At the PBEsol level, Fe<sub>5</sub>Si (P-3m1) ((0001) biaxial strain, ε = +1%) shows a density of states within about 0.2 eV of the Fermi level of 0.766 states/eV per atom, a spin polarisation near the Fermi level of -21.82 %, a largest spin moment on one atom of 2.335 μB, a magnetocrystalline anisotropy (positive for an easy axis) of -0.012 meV/atom, a magnetocrystalline anisotropy per volume (positive for an easy axis) of -0.178 MJ/m³ and an orbital moment of the most magnetic element of 0.039 μB.